First-principles data

α-Al2O3, substitutional carbon impurity at the aluminum site, charge +2, spin 1/2, about C1 symmetry, nucleus: Al with 5 O at 1.80 to 1.93 Å, 1.88 Å from the atom with the most spin by DD-PBE0 on HSE06 geometries => ²⁷Al quadrupolar coupling constant 5.58 MHz, net spin within the atom's Voronoi cell -0.004 electrons